Calculated properties

| Crystal | Theory | γ_surf [J/m2] |
|---|---|---|
| Heusler Co2NbGa(211) surface | r2SCAN | 2.72 |
| BiI3-type VBr3(01-15) surface | r2SCAN+rVV10 | 0.24 |